c-BN, O-on-N substitution, charge 0, spin 1/2, about Td symmetry, nucleus: B with 4 N at 1.56 to 1.58 Å, 2.49 Å from the atom with the most spin, mean of 12 alike; PBEsol on HSE06 geometries (remark: this charge is never the stable one; may not be the lowest state of this charge; not fully relaxed; the cell is far too small for this state); isotropic ¹¹B hyperfine coupling constant 0.39 MHz; axial part b of the boron-11 hyperfine tensor (where A∥ = a + 2b) 0.33 MHz; nuclear quadrupole coupling constant of ¹¹B 0.27 MHz; integrated spin magnetization in the atom's Voronoi volume 0.007 electrons